Within GGA-PBEsol, the (001) surface of tetragonal SnF2 (6.2 Å thick) is found to have an E_vac − E_VBM of 5.82 eV.